DFT results

Crystal; Symmetry; Theory; Result
Pa2OF8; C2/m; r²SCAN; "electrons per atom (filled shells, Pa 6d) 1.3; band centre from the valence band top (filled shells, Pa 6d) -3.28 eV; electrons per atom (filled shells, Pa 5f) 1.3; band centre from the valence band top (filled shells, Pa 5f) -1.90 eV; electrons per atom (filled shells, O 2p) 4.4; band centre from the valence band top (filled shells, O 2p) -0.92 eV"
AgTl2LiSe4; I-4; r2SCAN+rVV10 shifted to the HSE06 gap; "refractive index at 589 nm (across c) 3.71; refractive index at 589 nm (along c) 3.56"
CrNa2Se3; C2/m; r²SCAN; "electrons per atom (filled shells, Cr 3d) 4.7; band centre from the Fermi level (filled shells, Cr 3d) -1.89 eV; electrons per atom (filled shells, Se 4p) 4.8; band centre from the Fermi level (filled shells, Se 4p) -2.01 eV"
GaZnNi14; Amm2; r²SCAN; energy of formation -0.1 eV per atom